First-principles data

r²SCAN run on amorphous InGaZnO4 with a low mass density of 5.53 g cm⁻³, Ga atom (bonded to 4 O; 3.33 Å from the defect) at an O vacancy holding one H (charge -1; as H on metal; the missing O was bonded to 1 Ga and 2 Zn; nearest metals Ga at 1.6 Å, Zn at 2.4 Å, Zn at 2.8 Å, Zn at 3.3 Å and Ga at 3.3 Å) (remark: not checked against measurements; a learned potential made the glass; metals trap two of the electrons, and in HSE06 such forms are almost never as stable as charge +1; without the cell's charged background, about 0.2 eV higher per unit of positive charge; with the core hole its sign may differ) finished: initial-state chemical shift of the Ga 1s binding energy from its mean in the defect-free film = 0.01 eV, initial-state Ga 1s core-level binding energy shift relative to the same atom in the defect-free structure = -0.08 eV